V5Mo7 (C2/m), (100) surface, 19.4 Å film by DFT (PBEsol) -> electron work function 4.67 eV
NiCu3 (R-3m), (11-20) surface, 6.2 Å film by DFT (PBEsol) -> theoretical energy gap 0.00 eV [experiment: bulk Cu0.75Ni0.25 (alloy, Fm-3m): band gap 0 eV (metallic, no gap)]
TaIrSi(110) surface (Pnma, #62), 9.7 Å film by DFT (r2SCAN) -> average nearest-neighbor distance ⟨d$_{NN}$⟩ 2.437 Å, slab thickness between the outermost nuclei 8.861 Å, smallest interatomic separation 2.272 Å
YHfNi$_{2}$Al$_{4}$(010) surface (Amm2, #38), 4.1 Å film by AM05 -> DOS within ~0.2 eV of E$_{F}$ 0.828 states/eV per atom